First-principles data

Compound & Space group & Method & Mean atomic volume [Å³ per atom] \\
\hline
BaCI & P-3m1 & SCAN & 37.1 \\
La2Fe3O7 & P21 & DFT (r2SCAN) & 14.1 \\